When a surface Al atom (bonded to 3 N; 2.0 Å below the adsorbate-free surface's top heavy atom) beside intact adsorbed MoO2Cl2 on (0001) surface of AlN with three fluorine atoms for every four outermost aluminum atoms (at a coverage of 1.00/nm²) is calculated with PBEsol ΔSCF on r2SCAN+rVV10 geometries (remark: its lab check passed, but had no case like this; the slab has an unscreened polarization field; the slab's own field lowers the top's lines by roughly 0.55 eV against the substrate's; a bond of the surface opens), the Al 2p3/2 relative binding energy (substrate line set to zero) is 0.69 eV.